With transition-state theory on rev-vdW-DF2//r2SCAN+rVV10, we obtain for the reaction Ru(tmm)(CO)3 → Ru(tmm)(CO)2* + CO* (Ru(tmm)(CO)3 = tricarbonyl(trimethylenemethane)ruthenium) at a full inhibitor layer of 1,3-diisopropylimidazol-2-ylidene (bound by IiPr → IiPr*; 1.3 per nm²), less one molecule per cell, on bare Cu(111) surface (1.48 nm² cell, gas at 10 Pa) (remark: not checked against measurements; the product can fall back, so it assumes a further step that takes 1 s; with estimated vibrations) a log10 of the net rate per site in s⁻¹, ignoring competing reactions (150 °C) of 0.7, a log10 of the net rate per site in s⁻¹, ignoring competing reactions (250 °C) of -1.8 and a log10 of the net rate per site in s⁻¹, ignoring competing reactions (350 °C) of -3.6. Calculations on HfCl4 adsorbed on a full inhibitor layer of (tert-butyl)(dimethylamino)dimethylsilane (bound by SiMe2(tBu)(NMe2) + H* → SiC6H15* + C2H7N; 2.1 per nm²), less one molecule per cell, on amorphous SiO2 surface with an OH density of 4.1 nm⁻² (1.45 nm² cell, gas at 10 Pa) with transition-state theory on rev-vdW-DF2//r2SCAN+rVV10 (remark: not checked against measurements; one patch of a glass that a learned potential made; the slab has a lower form; with estimated vibrations) yield a log10 of the equilibrium fractional coverage by the intact molecule, ignoring reactions (250 °C) of -5.8. Calculations on the reaction O-H* + MoF6 → O-MoF5* + HF on Si0.5Ge0.5(100), with OH on each dimer's Si and H on its Ge, on alternate sides of the row (1.22 nm² cell, gas at 10 Pa) with transition-state theory on r2SCAN+rVV10 (remark: not checked against measurements; one random arrangement of the alloy) yield a Arrhenius activation energy of desorption of the gaseous product (250 °C) of 0.31 eV, a log10 of the prefactor of desorption of the gaseous product in s⁻¹ (250 °C) of 15.4 and a log10 of the rate constant of desorption of the gaseous product in s⁻¹ (250 °C) of 12.4. With transition-state theory on r2SCAN+rVV10, we obtain for the reaction HfCp2Me2 → Hf(C5H5)2Me* + Me* (HfCp2Me2 = bis(cyclopentadienyl)dimethylhafnium) at a full inhibitor layer of aniline (bound by aniline → C6H6N* + ½ H2; 2.7 per nm²) on bare W(110) surface (1.48 nm² cell, gas at 10 Pa) (remark: not checked against measurements; from a constrained structure, not a true saddle; its electronic state is in doubt; the final products' energy is unknown; with estimated vibrations) a log10 of the net rate per site in s⁻¹, ignoring competing reactions (150 °C) of -32.6, a log10 of the net rate per site in s⁻¹, ignoring competing reactions (250 °C) of -27.1 and a log10 of the net rate per site in s⁻¹, ignoring competing reactions (350 °C) of -23.4. With r2SCAN+rVV10, we obtain for the reaction Hf(NMe2)4 → C8H23HfN4* + H* (by C-H scission; Hf(NMe2)4 = tetrakis(dimethylamido)hafnium) on bare Rh(111) (0.99 nm² cell) (remark: this method missed its lab check on barriers; crowded by its periodic images; r2SCAN+rVV10's magnetism here may be an artefact) an activation barrier (from the adsorbed state) of 0.43 eV and a transition-state energy (relative to the separated reactants) of -3.63 eV. With transition-state theory on r2SCAN+rVV10, we obtain for the reaction RuCpEt(CO)2 → Ru(C5H5)Et(CO)* + CO* (RuCpEt(CO)2 = dicarbonyl(cyclopentadienyl)(ethyl)ruthenium) at a full inhibitor layer of aniline (bound by aniline → C6H6N* + ½ H2; 4.5 per nm²) on TiN(100) (clean surface) (1.78 nm² cell, gas at 10 Pa) (remark: not checked against measurements; from a constrained structure, not a true saddle; the final products' energy is unknown; with estimated vibrations) a log10 of the net rate per site in s⁻¹, ignoring competing reactions (150 °C) of -39.4, a log10 of the net rate per site in s⁻¹, ignoring competing reactions (250 °C) of -32.3 and a log10 of the net rate per site in s⁻¹, ignoring competing reactions (350 °C) of -27.4. With transition-state theory on rev-vdW-DF2//r2SCAN+rVV10, we obtain for the reaction Hf(NMe2)4 → C8H23HfN4* + H* (by C-H scission, on the surface's metal atoms; Hf(NMe2)4 = tetrakis(dimethylamido)hafnium) at a full inhibitor layer of aniline (bound by aniline → C6H6N* + ½ H2; 3.9 per nm²), less one molecule per cell, on Mo(110) with a (2×1) overlayer of 0.5 ML O in threefold hollow sites (1.82 nm² cell, gas at 10 Pa) (remark: not checked against measurements; with estimated vibrations) a Arrhenius activation energy of the reaction from the adsorbed state (250 °C) of 0.58 eV, a log10 of the rate constant of the reaction from the adsorbed state in s⁻¹ (250 °C) of 2.2, a log10 of the reverse rate constant in s⁻¹ (250 °C) of 10.0 and a log10 of the reaction probability per collision (250 °C) of -11.0. With transition-state theory on r2SCAN+rVV10, we obtain for the reaction N-H* + MoO2Cl2 → N-MoO2Cl* + HCl on θ-TaN(0001) slab with a complete layer of NH sitting where the next N atoms would be (0.89 nm² cell, gas at 10 Pa) (remark: not checked against measurements; a structure isn't fully relaxed; with estimated vibrations) a Arrhenius activation energy of desorption of the gaseous product (250 °C) of 0.26 eV, a log10 of the prefactor of desorption of the gaseous product in s⁻¹ (250 °C) of 15.2 and a log10 of the rate constant of desorption of the gaseous product in s⁻¹ (250 °C) of 12.7. With r2SCAN+rVV10, we obtain for MoO2Cl2 adsorbed on a full inhibitor layer of bis(dimethylamino)dimethylsilane (bound by SiMe2(NMe2)2 + H* → SiC4H12N* + C2H7N; 1.7 per nm²) on amorphous HfO2 with 6.7 OH per nm² (1.19 nm² cell) (remark: not checked against measurements; includes a rearrangement of the surface; one patch of a glass that a learned potential made) a molecular adsorption energy (negative if bound) of -1.68 eV. With transition-state theory on rev-vdW-DF2//r2SCAN+rVV10, we obtain for the reaction O-H* + Ru(acac)3 → O-Ru(acac)2* + Hacac (Ru(acac)3 = tris(acetylacetonato)ruthenium) on model Ru native oxide: disordered RuO2 overlayer on Ru(0001), 3.8 OH per nm² (1.57 nm² cell, gas at 10 Pa) (remark: this method missed its lab check on sticking probabilities; its electronic state is in doubt; one patch of a glass that a learned potential made) a log10 of the net rate per site in s⁻¹, ignoring competing reactions (150 °C) of -2.8, a log10 of the net rate per site in s⁻¹, ignoring competing reactions (250 °C) of -3.1, a log10 of the net rate per site in s⁻¹, ignoring competing reactions (350 °C) of -3.3 and a log10 of the net rate per site in s⁻¹, ignoring competing reactions (450 °C) of -3.4. With transition-state theory on optB88-vdW//r2SCAN+rVV10, we obtain for the reaction Ru(acac)2(CO)2 → Ru(acac)(CO)2* + acac* (Ru(acac)2(CO)2 = bis(acetylacetonato)dicarbonylruthenium) at a full inhibitor layer of butanethiol (bound by BuSH → C4H9S* + ½ H2; 5.7 per nm²) on bare Ru(0001) surface (1.57 nm² cell, gas at 10 Pa) (remark: not checked against measurements; a structure isn't fully relaxed; a surface atom is drawn up, over an unknown barrier; from a constrained structure, not a true saddle; with estimated vibrations) a log10 of the rate constant of the reaction from the adsorbed state in s⁻¹ (250 °C) of -61.3. With r2SCAN+rVV10, we obtain for Si3H8 adsorbed on Si(100)-(2×1), with one Cl on each dimer atom (1.18 nm² cell) a change in the cell's dipole moment on adsorption (positive if its positive end points outward) of -0.04 e Å, a zero-point correction to the adsorption energy of 0.02 eV and a harmonic entropy of adsorption (250 °C, 1 bar) of -151 J/(mol K). With rev-vdW-DF2//r2SCAN+rVV10, we obtain for H2 adsorbed on O-Ru(EtCp)*-modified a-Ta2O5 (4.7 OH per square nanometre), the chemisorbed product of O-H* + Ru(EtCp)(NC4H4) → O-Ru(EtCp)* + pyrrole (1.27 nm² cell) (remark: not checked against measurements; one patch of a glass that a learned potential made; the slab has a lower form) a molecular adsorption energy (negative if bound) of -0.31 eV. With r2SCAN+rVV10, we obtain for the reaction Mo(cht)(CO)3 → Mo(cht)(CO)2* + CO (Mo(cht)(CO)3 = tricarbonyl(cycloheptatriene)molybdenum) on (0001) surface of wurtzite CoO bearing 5.7 bridging OH groups per square nanometre, representing cobalt native oxide (1.40 nm² cell) (remark: this method missed its lab check on barriers; an approximate top, which may be no true saddle; the saddle may be that of another motion) a transition-state energy (relative to the separated reactants) of -0.19 eV. With r2SCAN+rVV10, we obtain for the reaction Ru(EtCp)* + H2 → RuH(EtCp)* + H* (with that H on an atom that held the fragment) on O-Ru(EtCp)*-modified a-Al2O3 (7.2 OH per square nanometre), the chemisorbed product of O-H* + Ru(EtCp)(NC4H4) → O-Ru(EtCp)* + pyrrole (1.11 nm² cell) (remark: one patch of a glass that a learned potential made; the precursor's own reaction is doubtful; the reference surface relaxed to a lower form; the slab has a lower form) a H-O distance at the transition state (a bond that the reaction forms) of 1.28 Å, a Ru-H distance at the transition state (a bond that the reaction forms) of 1.73 Å, a H-H distance at the transition state (a bond that the reaction breaks) of 1.02 Å, a lower bound on the transition state's imaginary frequency of 640 cm-1 and a zero-point correction to the transition-state energy (relative to the separated reactants) of 0.09 eV. With transition-state theory on optB88-vdW//r2SCAN+rVV10, we obtain for MoCl5 adsorbed on a full inhibitor layer of trimethoxy(propyl)silane (bound by Si(nPr)(OMe)3 + H* → SiC5H13O2* + CH4O; 2.3 per nm²), less one molecule per cell, on hydroxylated monoclinic ZrO2(-111), with 4.5 bridging OH per nm² (1.33 nm² cell, gas at 10 Pa) (remark: not checked against measurements; with estimated vibrations) a log10 of the equilibrium fractional coverage by the intact molecule, ignoring reactions (400 °C) of -2.7. With transition-state theory on r2SCAN+rVV10, we obtain for the reaction Ru(EtCp)2 → C14H17Ru* + H* (by C-H scission; Ru(EtCp)2 = bis(ethylcyclopentadienyl)ruthenium) at a full inhibitor layer of bis(dimethylamino)dimethylsilane (bound by SiMe2(NMe2)2 + H* → SiC4H12N* + C2H7N; 2.0 per nm²), less one molecule per cell, on amorphous MoO3 with 4.1 OH/nm² (model of the native oxide on Mo) (1.46 nm² cell, gas at 10 Pa) (remark: not checked against measurements; from a constrained structure, not a true saddle; one patch of a glass that a learned potential made; the adsorbed precursor is ionized, so this holds only at about one per cell; with estimated vibrations) a Arrhenius activation energy of the reaction from the adsorbed state (250 °C) of 1.14 eV, a log10 of the prefactor of the reaction from the adsorbed state in s⁻¹ (250 °C) of 13.6, a log10 of the rate constant of the reaction from the adsorbed state in s⁻¹ (250 °C) of 2.6 and a log10 of the forward rate per site in s⁻¹, ignoring the reverse reaction (250 °C) of -2.7.